Calculated properties

| Crystal | Symmetry | Functional | Remark | ΔHf [eV per atom] |
|---|---|---|---|---|
| MgIrRhAl | F-43m, no. 216 | r²SCAN | - | -0.85 |
| CaIn2SnO6 | R-3, no. 148 | r2SCAN+rVV10 | doubtful: it includes the strain energy of another functional's geometry | -2.18 |